1. CdHg2Zn3S6 (P3m1), Ga substituting for Zn (site 2 of 3), 1 in 9: PET-OMat-S (machine-learned potential) substitution energy 0.74 eV